Within GGA-PBEsol, the (100) surface of RhNi (I41/amd) (3.6 Å film) is found to have a surface formation energy of 2.68 J m-2.